DFT results

matlockite-type SrFI by GW (G₀W₀@HSE06) -> calculated electronic band gap 6.98 eV